Formula & Symmetry & Case & Theory & Remark & Result \\
\hline
GaAl5P3Sb3 & P1 & neutral Ga-on-P antisite (next to 2 Al and 2 Ga), 24-atom cell & DFT-LDA & - & mean outward NN displacement Δr around the defect 0.012 angstrom; displacement d_max of the most displaced host atom 0.146 angstrom \\
PbSnSSe & R3m & neutral S on the Sn site, supercell size: 28 atoms, reference: pure elements & PET-OMAD-S (machine-learned potential) & - & formation energy E_f 1.71 eV \\
(0 1 0)-oriented Ni2Cu3Al5 surface & Cm & 8.0 Å slab & PW91 & doubtful: it includes the strain energy of another functional's geometry & surface formation energy 1.60 J/m^2 \\
Y2PtPdBi2 & R3m & - & DFT (PBEsol) & - & formation enthalpy -1.03 eV per atom \\